First-principles data

| Crystal | Space group | System | Functional | Remark | Result |
|---|---|---|---|---|---|
| tetragonal CaNiN (calcium nickel nitride) | P42/mmc, No. 131 | Pd_{Ni} center, dopant: Pd, 25% | TM | - | density of electronic states g(E) within roughly 0.4 eV on either side of the Fermi level 0.493 states/eV per atom |
| monoclinic La4P2SbSe | P2/m, No. 10 | neutral O_{i} center, 32-atom host supercell | HSE06 | - | density of electronic states g(E) within roughly 0.4 eV on either side of the Fermi level 0.173 states/eV per atom |
| Ta3B4 | Immm | Pb substituting for Ta (7-fold site), 1 in 15 | r²SCAN | - | density of electronic states g(E) within roughly 0.4 eV on either side of the Fermi level 0.268 states/eV per atom |
| trigonal Bi4InTe7 | P-3m1, No. 164 | neutral V_{Te} center (site 3 of 4), 36-atom host supercell | r²SCAN+D3(BJ) | - | density of electronic states g(E) within roughly 0.4 eV on either side of the Fermi level 0.277 states/eV per atom |
| tetragonal Te2Zr3 | I4/mmm, No. 139 | I_{Te} center, sublattice concentration 1/10 | HISS | - | density of electronic states g(E) within roughly 0.4 eV on either side of the Fermi level 0.372 states/eV per atom |
| PdPt19Al12 | Cm | - | HSE06 | - | density of electronic states g(E) within roughly 0.4 eV on either side of the Fermi level 0.232 states/eV per atom |
| rhombohedral Ga3In3Se8 | R-3m, No. 166 | neutral Ga_{Se} center (next to 2 Ga and 2 In), 28-atom host supercell | MS-B86bl | - | density of electronic states g(E) within roughly 0.4 eV on either side of the Fermi level 0.195 states/eV per atom |
| tetragonal BaKO6Ta2 | I4/mmm, No. 139 | - | EV93 | - | density of electronic states g(E) within roughly 0.4 eV on either side of the Fermi level 0.179 states/eV per atom |
| hexagonal GaLaPd | P-6m2, No. 187 | - | LDA | - | density of electronic states g(E) within roughly 0.4 eV on either side of the Fermi level 0.765 states/eV per atom |
| hexagonal Rh3W | P63/mmc, No. 194 | Ir_{Rh} center, sublattice concentration 1/18 | PBEsol | doubtful: the average over energy may be far from the value at the Fermi level itself, and can even change the other way | density of electronic states g(E) within roughly 0.4 eV on either side of the Fermi level 0.691 states/eV per atom |
| hexagonal Fe6GaGe | P-6m2, No. 187 | - | HSE06 | - | density of electronic states g(E) within roughly 0.4 eV on either side of the Fermi level 0.358 states/eV per atom; spin polarization near E_F -36.36 %; maximum site-projected spin moment 2.860 μ_B |
| rhombohedral TaS2 (tantalum disulfide) | R-3m, No. 166 | Pt_{Ta} center, dopant: Pt, 25% | rVV10 | - | density of electronic states g(E) within roughly 0.4 eV on either side of the Fermi level 0.413 states/eV per atom |